Simulation summary

ωB97M-V//r2SCAN+rVV10 run on surface-fluorinated monoclinic ZrO2(-111) (F coverage: 18.0 atoms/nm²), reaction Zr(acac)* + F* + Sn(acac)2(g) → Zr(acac)2* + SnF(acac)(g) at a top Zr atom (originally bonded to 6 F; already out on the surface, 6.4 Å from its lattice site), 1.33 nm² supercell with the surface rebuilt (remark: not checked against measurements; includes a rearrangement of the surface; the last uptake includes an O atom's return to its site; the surface has many rebuilt forms, and lower ones may exist; the surface is metastable, as it has a lower form) finished: reaction energy of the ligand's uptake = -0.99 eV